DFT results

r²SCAN+U predicts that Ca2MnZrO6 (space group P21/c) has a NN Mn–O separation of 1.91 Å, a NN Zr–O separation of 2.07 Å and a NN Ca–O separation of 2.35 Å.